[GGA-PBE] ordered ZnTe0.75Se0.25 [P-43m]: formation energy referenced to the F-43m phases of ZnSe and ZnTe = 16.05 meV atom⁻¹